crystal; space group; case; method; remark; result
2H-NbSe₂; -; sheared by +1.5% between the [1-100] and [0001] axes; LDA; -; "density of states within about 0.2 eV of the Fermi energy 0.937 states/eV per atom; E(ε) − E(0) 0.062 meV per atom; stress in shear 0.055 GPa"
CsY2TlSe4; P-6m2; -1% uniaxial strain along [0001]; M06-SX; -; calculated lowest direct band-gap energy E_dir 3.050 eV
In₄P₂AsSb; P3m1, #156; -3% (0001) biaxial strain; r2SCANh+SOC; -; "calculated lowest direct band-gap energy E_dir 0.474 eV; E(ε) − E(0) 21.43 meV per atom; average in-plane normal stress (+ tensile, − compressive) -4.171 GPa"
Rb₂SiF₂Cl₄; C2/m, #12; -; AM05; -; atomic volume 24.5 Å³ per atom
Pt₂MgGa; P4/mmm, #123; in the unit cell of Pt₂AgGa; HSE06; -; "density of states within about 0.2 eV of the Fermi energy 0.196 states/eV per atom; Fermi velocity averaged over the Fermi surface 9.978 10⁵ m/s"
Ca₂Sn₃O₈; C2/m, #12; -2% strain applied along the [010] axis; PBEsol; -; calculated lowest direct band-gap energy E_dir 2.982 eV
In₅N₂P₂As; R3m, #160; +1.6% (0001) biaxial strain; PET-MAD-S 1.6 (machine-learned potential); without LO-TO splitting; ω_max(Γ) 538 cm^-1
Ti₂Au; I4/mmm, #139; -; LDA; -; "density of states within about 0.2 eV of the Fermi energy 0.494 states/eV per atom; Fermi velocity averaged over the Fermi surface 3.888 10⁵ m/s; Hill shear modulus 53.50 GPa; Young's modulus (Voigt–Reuss–Hill average) 144.7 GPa; elastic modulus C11 238.0 GPa; elastic modulus C12 93.32 GPa"